Calculated properties

According to DFT-PBE, Sn₂ZrTiO₆ in P4/mmm (remark: doubtful: it includes the strain energy of another functional's geometry) has a formation energy per atom of -2.25 eV/atom. According to PBE+rVV10L, L12 Pt₃Ag in Pm3̄m (remark: doubtful) has an electronic DOS in a window of about ±0.2 eV centered on the Fermi energy of 0.950 states/eV per atom.